Simulation summary

Within HSE06 on r2SCAN geometries, interstitial Ir in a-C:H (36 at.% H) (average of the lowest-energy sites of the cells) (remark: not checked against measurements; the glass is a bond-switching model; charge or spin leaves the guest in some cells) is found to have a (+/0) CTL above the VBM of 0.33 eV and a (0/-) CTL above the VBM of 1.95 eV.
Within G0W0 from r2SCAN + r2SCAN relaxation energies, interstitial Ta in Si2CN4 (Aea2) (remark: a lower state may be missing; spin-orbit coupling matters here, and is left out; less sure for a partly filled d or f shell; an unsure finite-size correction; the host's gap may be too narrow; not converged with the cell's size; not checked against measurements) is found to have a (3+/2+) CTL above the VBM of 0.94 eV and a (2+/+) CTL above the VBM of 2.06 eV.
Within r2SCAN with HSE06 band edges, W on Zr's site in monoclinic ZrO2 (P21/c) (remark: spin-orbit coupling matters here, and is left out; less sure for a partly filled d or f shell; a charge may not be stable; an unsure finite-size correction; the host's gap may be too narrow) is found to have a (3-/4-) CTL above the VBM of 5.21 eV and a (3-/4-) CTL below the CBM of 0.00 eV.
Ag at the Ti position in antiferrodistortive TiSrO₃ (total magnetic moment 2 μB for q = -1 and 1 μB for q = -2) was studied in DD-r2SCAN (remark: depends on the cell's size; may include a distortion of the host itself), where its (-/2-) CTL above the VBM equals 1.81 eV and its (-/2-) CTL below the CBM equals 1.94 eV.
Within r2SCAN with HSE06 band edges, Ir at the Ta position in orthorhombic Ta₃N₅ (Cmcm, No. 63) (Wyckoff position 8f, coordinated by 6 N at 2.09 Å on average) (remark: spin-orbit coupling matters here, and is left out; less sure for a partly filled d or f shell; a charge may not be stable) is found to have a (5+/4+) CTL above the VBM of 0.50 eV, a (5+/4+) CTL below the CBM of 1.77 eV, a (4+/3+) CTL above the VBM of 0.69 eV, a (4+/3+) CTL below the CBM of 1.58 eV, a (+/0) CTL above the VBM of 0.93 eV and a (+/0) CTL below the CBM of 1.34 eV.
Within G0W0 from r2SCAN + r2SCAN relaxation energies, interstitial Co in ZrHfO₄ (P1̄, No. 2) (ordered alloy) (remark: a lower state may be missing; less sure for a partly filled d or f shell; the host's gap may be too narrow; not converged with the cell's size; not checked against measurements) is found to have a (0/-) CTL above the VBM of 4.53 eV.
Se at the O position in α-quartz GeO₂ (P3₁21, No. 152) was studied in r2SCAN with HSE06 band edges (remark: an unsure finite-size correction; a charge may not be stable; the host's gap may be too narrow), where its (3+/2+) CTL above the VBM equals 1.35 eV and its (3+/2+) CTL below the CBM equals 4.13 eV.
interstitial Ni inside the layer in free-standing monolayer 2H-MoSe2 was studied in HSE06 (remark: the same atoms are lower as another defect; a charge is only barely stable; such values missed their lab check), where its (0/-) CTL above the VBM equals 1.85 eV, its (0/-) CTL below the CBM equals 0.13 eV and its ε(0/-1) − E_vac equals -3.87 eV.
Sn at the Sb position in antimonselite (Sb₂Se₃) (substitutional on Wyckoff letter c (multiplicity 4), selenium coordination number 5, mean neighbour distance 2.84 Å) was studied in HSE06 (remark: not checked against measurements), where its (+/-) CTL above the VBM equals 0.50 eV and its (+/-) CTL below the CBM equals 0.94 eV.
Within r2SCAN, Cd on Ga's site next to Mg on Ga's site in wurtzite GaN (P63mc) (in its lowest form at each charge) (remark: not checked against measurements) is found to have a (0/-) CTL above the VBM of 0.25 eV, a rate of change with pressure of ET − EV for the (0/-1) level of 1 meV/GPa and a d(EC − ET)/dp, 0/-1 level of 35 meV/GPa.
Within r2SCAN+rVV10, substitutional Ru on the B site (Ru_B) in freestanding monolayer h-BN (remark: such values missed their lab check) is found to have a (+/0) CTL above the VBM of 0.22 eV, an ε(+1/0) − E_vac of -5.82 eV, a (0/-) CTL above the VBM of 3.57 eV and an ε(0/-1) − E_vac of -2.47 eV.
Within HSE06, Ni_W–H_ad complex in free-standing monolayer 2H-WS₂ (remark: such values missed their lab check) is found to have a (+/0) CTL above the VBM of 0.50 eV, a (+/0) CTL below the CBM of 1.86 eV, an ε(+1/0) − E_vac of -5.61 eV, a (0/-) CTL above the VBM of 1.51 eV, a (0/-) CTL below the CBM of 0.86 eV and an ε(0/-1) − E_vac of -4.61 eV.
P on Ga's site in GaAlSb2 (P-4m2) (an ordered alloy) was studied in DD-RSH-CAM (remark: spin-orbit coupling matters here, and is left out), where its (+/0) CTL above the VBM equals 0.58 eV and its (+/0) CTL below the CBM equals 0.58 eV.
Interstitial Al in monoclinic As₂Se₃ was studied in HSE06 (remark: a lower state may be missing; this method missed its lab check), where its (+/-) CTL above the VBM equals 1.27 eV and its (+/-) CTL below the CBM equals 0.77 eV.
Within r2SCAN with HSE06 band edges, interstitial F in ferroelectric NbLiO₃ (R3c, No. 161) (remark: a lower state may be missing; the guest may have taken a host atom's site; the host's gap is unsure; the carriers probably lie mostly on the host's atoms) is found to have a (3+/2+) CTL above the VBM of 1.29 eV, a (3+/2+) CTL below the CBM of 3.74 eV, a (2+/+) CTL above the VBM of 1.54 eV, a (2+/+) CTL below the CBM of 3.49 eV, a (+/-) CTL above the VBM of 2.46 eV and a (+/-) CTL below the CBM of 2.57 eV.
A complex of Mo at the In position and Mg at the In position in bixbyite In₂O₃ (Ia3̄, No. 206) (most stable configuration of each charge state) was studied in HSE06 (remark: not checked against measurements), where its (2+/+) CTL above the VBM equals 1.95 eV, its rate of change with pressure of ET − EV for the (+2/+1) level equals -13 meV/GPa and its d(EC − ET)/dp, +2/+1 level equals 51 meV/GPa.
Within HSE06, Pb at the Sb position in stibnite Sb₂S₃ (substitutional on Wyckoff letter c (multiplicity 4), sulfur coordination number 6, mean neighbour distance 2.84 Å) (remark: spin-orbit coupling matters here, and is left out; not checked against measurements) is found to have a (+/-) CTL above the VBM of 0.44 eV and a (+/-) CTL below the CBM of 1.39 eV.
C on Si's site next to C on Si's site in diamond cubic Si (Fd-3m) (net spin 1 μB at charge -1 and 0 μB at charge -2) was studied in HSE06 (remark: the pair isn't bound at some charges), where its (-/2-) CTL above the VBM equals 0.95 eV and its (-/2-) CTL below the CBM equals 0.19 eV.
Within r2SCAN with HSE06 band edges + a hydrogenic model with r2SCAN's band mass, interstitial Na in cubic Zn₄SeS₃ (P4̄3m, No. 215) (ordered alloy) (remark: a lower state may be missing; the host's gap may be too narrow) is found to have a (+/0) CTL above the VBM of 3.00 eV and a (+/0) CTL below the CBM of 0.03 eV.
A complex of N at the O position and Li at the Zn position in monoclinic ZnGaInO₄ (P2/m, No. 10) (cations ordered, O site, first shell of 2 Ga + 2 Zn with mean distance 2.03 Å, m_tot = 1 μB at q = +3 and 2 μB at q = +2, metastable (not lowest-energy) state at q = +3) was studied in HSE06 (remark: it has rearranged away from the named sites; one charge is never the lowest (negative U); one charge would lose its carrier to a band), where its (3+/2+) CTL above the VBM equals -0.08 eV and its (3+/2+) CTL below the CBM equals 3.10 eV.
Ni_W+V_Se defect complex in free-standing 2H-WSe₂ single layer was studied in dielectric-dependent range-separated hybrid r2SCAN (remark: such values missed their lab check), where its (+/0) CTL above the VBM equals 0.57 eV, its (+/0) CTL below the CBM equals 2.01 eV, its ε(+1/0) − E_vac equals -5.20 eV, its (0/-) CTL above the VBM equals 1.61 eV, its (0/-) CTL below the CBM equals 0.97 eV and its ε(0/-1) − E_vac equals -4.16 eV.
Mg on Ga's site next to a vacancy of Ga in β-Ga2O3 (C2/m) (on the Ga site with 4 O neighbours at a mean 1.84 Å and the Ga site with 6 O neighbours at a mean 2.00 Å, net spin 1 μB at charge +1 and 2 μB at charge 0, in a metastable form at charge +1 and 0) was studied in r2SCAN (remark: the same atoms are lower as another defect; may be a broken-symmetry spin state; one charge is never the lowest (negative U); the pair isn't bound at some charges; this method missed its lab check), where its (+/0) CTL above the VBM equals 0.27 eV and its (+/0) CTL below the CBM equals 2.75 eV.
Within HSE06, Cu at the Al position in yttrium aluminum garnet (Al₅Y₃O₁₂) (at the 16a Wyckoff position with 6 O nearest neighbours, average distance 1.92 Å) (remark: less sure for a partly filled d or f shell; the host's gap may be too narrow; this method missed its lab check) is found to have a (+/0) CTL above the VBM of 0.34 eV, a (+/0) CTL below the CBM of 5.95 eV, a (0/-) CTL above the VBM of 2.47 eV, a (0/-) CTL below the CBM of 3.81 eV, a (-/2-) CTL above the VBM of 5.15 eV and a (-/2-) CTL below the CBM of 1.14 eV.
Within r2SCAN with HSE06 band edges, interstitial W in bixbyite La₂O₃ (remark: a lower state may be missing; spin-orbit coupling matters here, and is left out; less sure for a partly filled d or f shell; r2SCAN misplaces the host's 4f levels; an unsure finite-size correction; a charge may not be stable; the host's gap may be too narrow) is found to have a (5+/4+) CTL above the VBM of 2.26 eV, a (5+/4+) CTL below the CBM of 2.66 eV, a (4+/3+) CTL above the VBM of 2.43 eV and a (4+/3+) CTL below the CBM of 2.50 eV.